DFT results

compound & space group & case & theory & result \\
\hline
HfO4Zr & #2 & point defect W_Hf, ordered alloy & HSE06 hybrid DFT & closest tungsten–oxygen distance, charge state -3 2.04 Å; displacement of W from the lattice site in charge state -3 0.59 Å; closest tungsten–oxygen distance, charge state -4 2.07 Å; displacement of W from the lattice site in charge state -4 0.66 Å \\
Aurivillius-phase SrBi2Ta2O9 & Cmc21 & W on Sr's site & DD-RSH-CAM & closest tungsten–oxygen distance, charge state +1 2.05 Å; displacement of W from the lattice site in charge state +1 1.11 Å; closest tungsten–oxygen distance, charge state 0 2.07 Å; displacement of W from the lattice site in charge state 0 1.19 Å \\
tausonite (O3SrTi) & - & point defect W_i & HSE06 hybrid DFT & closest tungsten–oxygen distance, charge state +3 1.94 Å \\